DFT results

corundum (alumina), H at an interstitial site next to a substitutional Ge impurity at the Al site (H_i–Ge_Al), defect charge -1, C3 point symmetry by RPBE at r2SCAN's lattice -> d(H–Ge) at the defect 1.502 Å